Calculated properties

According to DFT (r2SCAN), Be2HgZnSe4 (Cm) has a directional harmonic mean hole mass ⟨1/m$_h$*⟩⁻¹ of 0.375 mₑ.
At the DFT (r2SCAN) level, BaSrNb$_4$O$_{12}$ (P2/m, No. 10) (remark: doubtful) shows a directional harmonic mean hole mass ⟨1/m$_h$*⟩⁻¹ of 1.786 mₑ.
According to DFT (r2SCAN), MgAlGaS$_2$Se$_2$ (P1, No. 1) (remark: doubtful) has a directional harmonic mean hole mass ⟨1/m$_h$*⟩⁻¹ of 1.376 mₑ.
At the optB88-vdW level, Rb$_3$K$_2$CuAsP (R3m, No. 160) (remark: doubtful) shows a directional harmonic mean hole mass ⟨1/m$_h$*⟩⁻¹ of 1.388 mₑ.
According to rVV10, a two-dimensional structure of SrBiSe$_2$F (P4/nmm, No. 129) (2 layers) has a directional harmonic mean hole mass ⟨1/m$_h$*⟩⁻¹ of 0.141 mₑ.
According to DFT (r2SCAN), TlCdCrCl$_6$ (P312, No. 149) (remark: doubtful) has a directional harmonic mean hole mass ⟨1/m$_h$*⟩⁻¹ of 5.980 mₑ.
At the DFT-PBEsol level, BaSrScBiO6 (R3) (remark: doubtful) shows a directional harmonic mean hole mass ⟨1/m$_h$*⟩⁻¹ of 3.084 mₑ.
According to DFT (r2SCAN), Pt$_4$Se$_3$S (P$\bar{1}$, No. 2) has a directional harmonic mean hole mass ⟨1/m$_h$*⟩⁻¹ of 0.685 mₑ and an excess enthalpy over a mechanical mixture of P42/m PtS and P42/m PtSe of 4.356 meV/atom.